formula	space group	system	theory	result
CuGaSTe	No. 160	+1% uniaxial strain along [0001]	DFT (PBEsol)	lattice constant a 3.961 Å; lattice constant c 19.79 Å; density 5.428 g/cm³; mean distance to the nearest neighbour 2.348 Å; longest distance from S to its first shell of neighbours 2.314 Å; mean transverse strain -0.199 %
In2GaAlN4	No. 8	+1.5% uniaxial strain along [100]	GLLB-SC	hole mass (harmonic mean over directions) 0.370 m_e